Simulation summary

The (10-10) face of hexagonal Zr2Mo3C5 [P-6m2] was studied in DFT-r2SCAN, where its surface energy per unit area equals 2.75 J m-2.
The (101) surface of Zr3SnO8 [P-4m2] was studied in DFT-r2SCAN, where its surface energy per unit area equals 1.04 J m-2.
Within DFT-r2SCAN, the (001) face of orthorhombic Zn2PtO4 [Cmm2] (remark: may be polar) is found to have a surface energy per unit area of 1.36 J m-2.
Within DFT-r2SCAN, the (210) face of orthorhombic CoAl3 [Pnma] (spin polarization neglected) is found to have a surface energy per unit area of 1.78 J m-2.